Calculated properties

We ran rSCAN on In2Ga3Al3N8 [Pm] and found that its directional harmonic mean hole mass ⟨1/mh*⟩⁻¹ is 0.674 m0.
We ran HSE03 on Sn4ZrGe3 [P3m1, #156] (remark: doubtful: the step to a band edge, which was taken from another method's bands, may not hold here) and found that its calculated lowest direct bandgap is 0.479 eV.
When ordered MgSn0.5Ge0.5N2 [Pc, #7] is calculated with PET-OMat-S (machine-learned potential), the average volume per atom is 13.2 Å³ per atom.
When Y2Ge2Te5 [P-3m1, #164] is calculated with r2SCAN+SOC, the calculated lowest direct bandgap is 0.738 eV.
We ran PBE on YAlO3 [R32, #155] (remark: doubtful: it includes the strain energy of another functional's geometry) and found that its heat of formation is -3.09 eV/atom. Measurements on YAlO3 (perovskite, Pnma) find a formation enthalpy of -1813.4 kJ/mol (298 K).
When PtPdSe2S2 [P21/c, #14] ((001) plane strained biaxially by +1.6%, remaining dimensions unchanged) is calculated with LDA, the calculated energy gap is 0.33 eV.
We ran PBE on ordered In0.5Ga0.5P0.5Sb0.5 [Pmm2, #25] (remark: without LO-TO splitting) and found that its highest phonon wavenumber at q = 0 (without LO–TO splitting) is 298 cm^-1.
When CdS [P63mc, #186] (in the unit cell of CdSe) is calculated with r2SCAN+D3(BJ), the calculated lowest direct bandgap is 1.320 eV. In the lab, unstrained CdS (hexagonal, P63mc) shows a band gap of 2.42 eV.